1. CaNi3O4 (Pm-3n), P substituting for O, 1 in 16: DFT (r2SCAN) lattice constant a 5.471 Å, mean distance from the doped site to its 3 nearest neighbours 2.061 Å, change in volume per atom 4.158 %
2. Hf$_{2}$ZrSe$_{2}$Te$_{4}$ (P3m1, no. 156): r²SCAN+D3(BJ) lattice constant a 3.907 Å, lattice constant c 19.77 Å
3. NpPd$_{2}$Si$_{2}$ (I4/mmm, no. 139), Sb dopant on a Si site ($\mathrm{Sb_{Si}}$), 1 in every 10 substituted: DFT (PBEsol) (remark: not the ground state) lattice constant a 4.066 Å, lattice constant c 10.29 Å, mean distance from the doped site to its 5 nearest neighbours 2.616 Å, change in volume per atom 3.006 %
4. LaPtAlO6 (P312): DFT (r2SCAN) lattice constant a 5.075 Å, lattice constant c 5.213 Å
5. Fe$_{4}$Pt$_{5}$Ni (P4/mmm, no. 123): DFT (PBEsol) lattice constant a 2.684 Å, lattice constant c 18.45 Å, density 15.71 g/cm³, mean distance to the nearest neighbour 2.643 Å, shortest distance between two atoms 2.627 Å
6. Ba$_{2}$CdH$_{6}$ (I4/mmm, no. 139), In dopant on a Cd site ($\mathrm{In_{Cd}}$), 1 in every 5 substituted: DFT (r2SCAN) lattice constant a 4.226 Å, lattice constant c 15.10 Å, mean distance from the doped site to its 6 nearest neighbours 2.013 Å, change in volume per atom 0.788 %
7. Ba$_{3}$CaGe$_{2}$O$_{8}$ (P-3m1, no. 164), Cl dopant on an O site ($\mathrm{Cl_{O}}$) (2-fold site), 1 in every 16 substituted: hybrid DFT (HSE06) lattice constant a 5.900 Å, lattice constant c 8.085 Å, mean distance from the doped site to its nearest neighbour 2.808 Å, change in volume per atom 7.876 %
8. Zr$_{4}$AuSnC$_{2}$ (P-6m2, no. 187), Zn dopant on an Au site ($\mathrm{Zn_{Au}}$), 1 in every 4 substituted: DFT (r2SCAN) lattice constant a 3.355 Å, lattice constant c 14.38 Å, mean distance from the doped site to its 6 nearest neighbours 2.960 Å, change in volume per atom -0.107 %
9. Co3Pt2Pd2Ni (P-4m2), Cu substituting for Co (site 3 of 3), 1 in 12: DFT (r2SCAN) lattice constant a 3.821 Å, lattice constant c 7.263 Å, mean distance from the doped site to its 12 nearest neighbours 2.677 Å, change in volume per atom 0.358 %
10. VMo (Pm-3m), Hf substituting for V, 1 in 16: DFT (r2SCAN) lattice constant a 3.073 Å, mean distance from the doped site to its 8 nearest neighbours 2.730 Å, change in volume per atom 1.571 %
11. La$_{2}$PbCl$_{2}$ (P-3m1, no. 164): r²SCAN+D3(BJ) lattice constant a 4.701 Å, lattice constant c 8.043 Å
12. CaY$_{2}$Cu (P4/mmm, no. 123): DFT (r2SCAN) lattice constant a 3.533 Å, lattice constant c 9.353 Å